We ran r2SCAN+rVV10 on Sr3Pd2 in I4/mmm and found that its density is 5.20 g/cm³, its energy above competing phases is 81 meV/atom, its cohesive energy is 3.38 eV/atom and its states at Fermi level is 0.46 per eV per atom.
We ran r2SCAN+rVV10 on the (110) face of Sn2TeS in P21/m and found that its surface energy is 0.40 J/m2.
We ran r2SCAN+U on Cu5O2(AsO4)2 in P-1 and found that its free path beyond which half of the heat is carried at 300 K by the Boltzmann equation in r2SCAN+U is 23.6 nm, its share of the heat-carrying phonons' scattering that is by four-phonon collisions at 300 K by the Boltzmann equation in r2SCAN+U is 21.8 % and its share of the lattice thermal conductivity in r2SCAN+U at 300 K that is left in grains of 50 nm is 68.6 %.
We ran G0W0@r2SCAN on Hf3ZrN4 in P63/mmc and found that its lifetime of electrons at 2 eV by G0W0 is 8.9 fs, its inelastic mean free path of electrons at 2 eV by G0W0 is 5.3 nm, its inelastic mean free path of electrons at 5 eV by G0W0 is 0.7 nm, its lifetime of holes at 2 eV by G0W0 is 5.6 fs and its inelastic mean free path of holes at 2 eV by G0W0 is 4.21 nm.
When orthorhombic InVO4 is calculated with the Bethe-Salpeter equation for an X-ray absorption spectrum (on r2SCAN's bands) (remark: at one of O's 2 sites), the cross-section at the first peak of the O K edge by the Bethe-Salpeter equation is 2.59 Mb.
When the (11-20) face of Sb3AsTe6 in R3m is calculated with r2SCAN+D4, the surface energy is 0.42 J/m2.
When Ca2GeO4 in Pnma is calculated with Boltzmann equation in r2SCAN, the share of the lattice thermal conductivity that is tunnelling between modes at 300 K by the Boltzmann equation in r2SCAN is 5.37 %, the ratio of the best direction's lattice thermal conductivity to the worst's at 300 K by the Boltzmann equation in r2SCAN is 1.57, the lattice thermal conductivity in its worst direction at 300 K by the Boltzmann equation in r2SCAN is 5.13 W/(m K), the mean width of the phonons, as a share of their frequency, at 300 K by the Boltzmann equation in r2SCAN is 1.56 %, the mean lattice thermal conductivity at 300 K by the Boltzmann equation in r2SCAN is 7.05 W/(m K) and the mean lattice thermal conductivity in r2SCAN at 300 K in grains of 20 nm is 2.75 W/(m K). In experiments on Ca2GeO4 (cunyite, Pnma), the thermal conductivity is 0.03 W/(cm K) (298 K, Cr4+-doped laser crystal).
We ran r2SCAN+U on perovskite YCrO3 and found that its density is 5.73 g/cm³ and its energy above competing phases is -59 meV/atom. Experiment gives it a density of 5780 kg/m³.
When LiDyW2O8 in P2/c is calculated with HSE06, of the electrons alone, at long wavelengths, the birefringence is 0.077 and the refractive index is 1.952.
When the (111) surface of V3B2 in P4/mbm is calculated with r2SCAN meta-GGA, the surface energy is 3.81 J/m2.
We ran r2SCAN meta-GGA on Sm2Fe5Co12C in C2/m and found that its volume is 12.8 Å³/atom.
We ran r2SCAN+rVV10 on Ba2ZnSe3 in Pnma and found that its shear modulus is 24 GPa and its Young's modulus is 61 GPa.
When K2BaCdP2 in Pmc21 is calculated with DFT (PBEsol) (remark: with PBEsol standing in), the largest span of ¹¹³Cd's shielding is 420 ppm.
When the (210) face of B1 BeO is calculated with r2SCAN meta-GGA (remark: perhaps lowered by a distortion), the surface energy is 0.47 J/m2.
When Tb2SnS5 in Pbam is calculated with HSE06 hybrid DFT (remark: 4f levels left out), the calculated least direct gap is 0.98 eV.
When the (111) face of Mn7Pt9 in I4/mmm is calculated with r2SCAN meta-GGA, the work function is 4.91 eV.
When Ag2FeSiSe4 in Pmn21 is calculated with r2SCAN meta-GGA, the bulk modulus is 54 GPa.
When Ho4H9 in I4/mmm is calculated with r2SCAN meta-GGA, the plasma energy in r2SCAN is 3.52 eV, the resistivity at 300 K of a square wire 8 nm wide in r2SCAN is 51.5 μΩ cm, the phonon-limited resistivity at 77 K by Ziman's formula in r2SCAN is 6.43 μΩ cm, the Drude lifetime of the electrons at 300 K in r2SCAN is 10.4 fs, the rise of the phonon-limited resistivity with temperature at 300 K is 0.412 % per K and the ratio of the highest to the lowest resistivity by direction in r2SCAN is 1.73.
We ran r2SCAN meta-GGA on Cs4HfO4 in P21/c and found that its calculated band gap is 3.39 eV.
We ran r2SCAN meta-GGA on NbCuSi in Pnma and found that its formation energy is -0.50 eV/atom.
When Hf2GeC MAX phase is calculated with r2SCAN meta-GGA, the volume is 15.8 Å³/atom.
We ran r2SCAN+rVV10 on Zn2SiSe4 in I-42m and found that its calculated band gap is 2.66 eV.
We ran r2SCAN with the gap of HSE06, with independent particles on Sr3NiOs2O9 in P-3m1 and found that its film's extinction coefficient k at 193 nm is 0.89 and its film's refractive index n at 193 nm is 2.11.
We ran G0W0@r2SCAN on Sc2Pd in Fd-3m and found that its lifetime of electrons at 2 eV by G0W0 is 3.3 fs, its inelastic mean free path of electrons at 2 eV by G0W0 is 0.4 nm, its inelastic mean free path of electrons at 5 eV by G0W0 is 0.1 nm, its lifetime of holes at 2 eV by G0W0 is 3.2 fs and its inelastic mean free path of holes at 2 eV by G0W0 is 0.9 nm.